According to PBEsol, a neutral molybdenum vacancy (V$_{\mathrm{Mo}}$) (site 3 of 3) in TiMo$_3$C$_2$N$_2$ in P3m1 (32-atom cell) has a density of states within about 0.4 eV of the Fermi level of 0.441 states/eV per atom, a net spin moment of the cell of 0.000 μB and a largest spin moment on one atom of 0.000 μB.
At the r2SCAN+rVV10 level, nitrogen substituting for sulfur (N$_{\mathrm{S}}$) in Sr$_2$Fe$_3$O$_3$S$_2$ in Pbam (1 in 8) (remark: doubtful: it includes the strain energy of another functional's geometry) shows a substitution energy of 2.78 eV.
At the HISS level, silver substituting for iron (Ag$_{\mathrm{Fe}}$) (site 1 of 3) in MnFe$_6$Co$_7$ in P2/m (8.33% Ag) shows a density of states within about 0.4 eV of the Fermi level of 0.269 states/eV per atom, a spin polarisation near the Fermi level of -25.83 %, a net spin moment of the cell of 66.39 μB and a largest spin moment on one atom of 3.841 μB.
At the PBEsol level, a neutral carbon vacancy (V$_{\mathrm{C}}$) (site 2 of 4) in ordered W$_{1.5}$Mo$_{0.5}$C in P2/m (36-atom cell, from the pure elements) shows a defect formation energy of 0.80 eV.
At the PBEsol level, V3Cu2 in I4/mmm shows a bulk modulus of 191 GPa.
At the HISS+SOC level, LaInO$_3$(010) in P2$_1$/m (6.1 Å film) shows a theoretical smallest direct gap of 4.638 eV.
At the r2SCAN level, ScPtAgZn(110) in F-43m (6.8 Å film) shows a density of states within about 0.2 eV of the Fermi level of 0.582 states/eV per atom.
According to r2SCAN, a neutral silicon vacancy (V$_{\mathrm{Si}}$) (4-fold site) in Ca$_2$TaIr$_4$Si$_3$ in P-4m2 (30-atom cell) has a mean outward shift of the defect site's first shell of neighbours of 0.150 Å and a largest shift of a host atom of 0.161 Å.